{"formula": "Pt3Ga7", "sg": "Im-3m", "case": "Va_Ga^{×} defect (7-fold site), Pt-rich environment, 40 atoms per supercell", "xc": "r2SCAN meta-GGA", "defect formation energy [eV]": 1.09}